Computed values

| Compound | Symmetry | Functional | Density of states within about 0.4 eV of the Fermi level [states/eV per atom] |
|---|---|---|---|
| AuLa2PtZn4 | Amm2, no. 38 | MS-PBEl | 0.560 |